Simulation summary

When CdRuSrH6 (R3m) is calculated with DFT-HSE06, the average volume per atom is 11.2 Å³/atom.
When ordered Sn0.125Ge0.875 (P-4m2) is calculated with DFT-PBEsol, the ΔHf is 0.03 eV per atom.
We ran SevenNet-l3i5 (machine-learned potential) on NiV (P21/m) (+1.6% strain applied along the [010] axis) and found that its energy relative to the unstrained structure is 1.718 meV/atom and its σ_uniaxial (tensile > 0) is 2.944 GPa.
We ran DFT-PBEsol on Cu3RhTi4 (P4mm) and found that its lowest Γ-point phonon frequency excluding acoustic modes (imaginary reported as negative) is 57.24 cm-1.